Within HSEsol, the (Mg_Si–Mg_Si) defect complex in low quartz (SiO₂) (energetically preferred configuration in each charge state) (remark: the supercell may bias an open shell's anisotropy; depends on the cell's size; not checked against measurements) is found to have a slope of the formation energy with tensile biaxial strain in the (001) plane (charge -1, Fermi level at the valence band top) of -154 meV/%, a slope of the formation energy with tensile strain under uniaxial stress along [100] (charge -1, Fermi level at the valence band top, minimum over orientations) of -83 meV/% and a slope of the formation energy with tensile strain under uniaxial stress along [100] (charge -1, Fermi level at the valence band top, maximum over orientations) of -56 meV/%.
The (N_O–Ca_Al) defect complex in α-Al₂O₃ (energetically preferred configuration in each charge state) was studied in HSE06 (remark: the supercell may bias an open shell's anisotropy; not checked against measurements), where its slope of the formation energy with tensile biaxial strain in the (001) plane (charge -1, Fermi level at the valence band top) equals -530 meV/%, its slope of the formation energy with tensile strain under uniaxial stress along [100] (charge -1, Fermi level at the valence band top, minimum over orientations) equals -188 meV/% and its slope of the formation energy with tensile strain under uniaxial stress along [100] (charge -1, Fermi level at the valence band top, maximum over orientations) equals -185 meV/%.
The (Y_Hf–Sn_Hf) defect complex in baddeleyite-type HfO₂ (energetically preferred configuration in each charge state) was studied in HSE06 (remark: the supercell may bias an open shell's anisotropy; not checked against measurements), where its slope of the formation energy with tensile biaxial strain in the (001) plane (charge +1, Fermi level at the valence band top) equals -87 meV/% and its slope of the formation energy with tensile strain under uniaxial stress along [100] (charge +1, Fermi level at the valence band top) equals -25 meV/%.